First-principles data

r²SCAN gives Bi16Ge2Si10O47(O2) (P1) a hole self-trapping energy of 1.50 eV and a depth of the self-trapped hole's level of 3.03 eV.
r2SCAN+rVV10 gives Be3PON3 (Cmc2_1) a hole self-trapping energy of 0.43 eV and a depth of the self-trapped hole's level of 1.60 eV.
r²SCAN gives Pb3Al4O9 (Cmm2) a hole self-trapping energy of 0.54 eV and a depth of the self-trapped hole's level of 1.46 eV.
r²SCAN gives Na3CuAl4O8 (P1) a hole self-trapping energy of 0.82 eV and a depth of the self-trapped hole's level of 1.70 eV.
r²SCAN predicts that K4Zn3H2F8 (I4/mmm) has a hole self-trapping energy of 1.10 eV and a depth of the self-trapped hole's level of 2.49 eV.
r²SCAN predicts that Be2GeO4 (I-42d) has a hole self-trapping energy of 0.77 eV and a depth of the self-trapped hole's level of 2.00 eV.
r²SCAN gives K8Zn4Ge4O15 (P21) a hole self-trapping energy of 0.96 eV and a depth of the self-trapped hole's level of 2.14 eV.
r²SCAN predicts that corundum-type Mg4Ta2O9 (P-3c1) has a hole self-trapping energy of 0.87 eV and a depth of the self-trapped hole's level of 2.31 eV.
r²SCAN gives Ba2AlTaO6 (Fm-3m) a hole self-trapping energy of 0.32 eV and a depth of the self-trapped hole's level of 1.25 eV.
r2SCAN+rVV10 gives AgCN (R3m) (remark: no self-trapped carrier was found) a hole self-trapping energy of 0.00 eV.
r²SCAN predicts that BeSiN2 (Pna2_1) has a hole self-trapping energy of 0.57 eV and a depth of the self-trapped hole's level of 1.88 eV.
r²SCAN predicts that Dy15AsO24 (R3) has a hole self-trapping energy of 0.96 eV and a depth of the self-trapped hole's level of 2.04 eV.
r2SCAN+rVV10 gives Mg3V2O8 (Cmce) a hole self-trapping energy of 0.59 eV and a depth of the self-trapped hole's level of 1.67 eV.
r2SCAN+rVV10 gives (NH4)2C2O4·H2O (Pba2) a hole self-trapping energy of 1.50 eV and a depth of the self-trapped hole's level of 3.66 eV.
r²SCAN predicts that Na3MoO4(OH) (Pnma) has a hole self-trapping energy of 1.14 eV, a depth of the self-trapped hole's level of 2.53 eV and a depth of the level of a hole self-trapped on O of 2.53 eV.
r²SCAN gives delafossite YCuO2 (R-3m) a hole self-trapping energy of 0.17 eV and a depth of the self-trapped hole's level of 0.67 eV.
r²SCAN predicts that Y3Bi5O12 (I-43m) has a hole self-trapping energy of 0.55 eV and a depth of the self-trapped hole's level of 1.36 eV.
r2SCAN+rVV10 predicts that K2H(CN) (R3m) has a hole self-trapping energy of 1.14 eV and a depth of the self-trapped hole's level of 4.02 eV.
r2SCAN+rVV10 predicts that Si2O(BO3)2 (R-3) has a hole self-trapping energy of 0.90 eV, a depth of the self-trapped hole's level of 2.33 eV and a depth of the level of a hole self-trapped on O of 2.33 eV.
r²SCAN predicts that ScTa3O9 (Pmc2_1) has a hole self-trapping energy of 0.68 eV and a depth of the self-trapped hole's level of 1.92 eV.
r²SCAN predicts that Ca5O4Te (P2_1/m) has a hole self-trapping energy of 0.46 eV and a depth of the self-trapped hole's level of 1.30 eV.
r²SCAN gives Rb2CaCdF6 (I4/m) a hole self-trapping energy of 1.22 eV and a depth of the self-trapped hole's level of 2.79 eV.
r²SCAN predicts that AgPb2Nb3O10 (Imm2) has a hole self-trapping energy of 0.40 eV and a depth of the self-trapped hole's level of 0.92 eV.
r2SCAN+rVV10 predicts that BiMg2VO6 (Cmcm) has a hole self-trapping energy of 0.42 eV and a depth of the self-trapped hole's level of 1.98 eV.
r²SCAN gives RbAgIn2Zr2F16 (P-1) a hole self-trapping energy of 1.24 eV and a depth of the self-trapped hole's level of 2.52 eV.
r²SCAN predicts that Mg2In3S6 (P1) has a hole self-trapping energy of 0.90 eV and a depth of the self-trapped hole's level of 1.81 eV.
r²SCAN predicts that LiPa3O8 (P-6) has a hole self-trapping energy of 0.23 eV and a depth of the self-trapped hole's level of 1.68 eV.
r²SCAN predicts that SnGeSiO6 (P4_2nm) has a hole self-trapping energy of 0.27 eV and a depth of the self-trapped hole's level of 1.35 eV.
r2SCAN+rVV10 gives KIn(SH)4 (I-4) a hole self-trapping energy of 0.40 eV and a depth of the self-trapped hole's level of 1.68 eV.
r²SCAN gives Li3Zn2Be2Al3S10 (P2_1) a hole self-trapping energy of 0.14 eV and a depth of the self-trapped hole's level of 1.02 eV.
r²SCAN gives Bi7Ge6SbO24 (R3) a hole self-trapping energy of 0.80 eV and a depth of the self-trapped hole's level of 1.75 eV.
r2SCAN+rVV10 gives AgAl(NH3)F4 (P21) a hole self-trapping energy of 0.74 eV and a depth of the self-trapped hole's level of 1.62 eV.